[r2SCAN+D4] silver aluminum disulfide (Pna2_1, #33) (remark: without LO-TO splitting): top zone-centre optical mode = 468 cm⁻¹